With HSE06, we obtain for YTa3O6 (P-62m) a calculated smallest direct gap of 2.59 eV.
With r2SCAN+U, we obtain for Pt2VO6 (P42/mnm) a modulus of rigidity (G) of 103 GPa and a Young's modulus (Y) of 273 GPa.